First-principles data

formula & symmetry & theory & centroid of the occupied As 4p PDOS (E_VBM = 0) [eV] \\
\hline
As12 Sn3 Sr14 & R3 & r²SCAN+rVV10 & -1.44 \\